Calculations on a metal with a share of the trapped electrons at interstitial H (charge -1; with two electrons trapped on metals) in a-InGaO (In:Ga = 2:1) with LAK ΔSCF on r2SCAN geometries (remark: not checked against measurements; a learned potential made the glass; most sites may ionize in a larger cell; some sites aren't minima in HSE06; most sites include a lasting rearrangement of the glass; most sites are probably less stable than at charge +1) yield a scatter (1σ) of the core-level Ga 2p binding-energy shift (over 10 sites where that is Ga) of 0.21 eV.
Calculations on the metal atom (of those within 4 Å) whose 1s level changes most at an O vacancy (charge +2) in InGaZnO4 in a low-density amorphous state at 5.24 g/cm³ with LAK ΔSCF on r2SCAN geometries (remark: not checked against measurements; a learned potential made the glass; some sites include a lasting rearrangement of the glass) yield a scatter (1σ) of the core-level Ga 2p binding-energy shift (over 8 sites where that is Ga) of 0.71 eV.
With HSE06 ΔSCF on r2SCAN geometries, we obtain for a metal with a share of the trapped electrons at interstitial H (charge -1; with two electrons trapped on metals) in a-InGaO (In:Ga = 1:1) (remark: not checked against measurements; a learned potential made the glass; some sites may ionize in a larger cell; most sites include a lasting rearrangement of the glass; most sites are probably less stable than at charge +1) a scatter (1σ) of the core-level Ga 2p binding-energy shift (over 11 sites where that is Ga) of 0.35 eV.
With HSE06 ΔSCF on r2SCAN geometries, we obtain for the metal atom (of those within 4 Å) whose 1s level changes most at interstitial H (charge +1) in amorphous In-Ga-Zn-O (In:Ga:Zn = 1:3:6) (remark: not checked against measurements; a learned potential made the glass; some sites include a lasting rearrangement of the glass) a scatter (1σ) of the core-level Ga 2p binding-energy shift (over 6 sites where that is Ga) of 0.21 eV.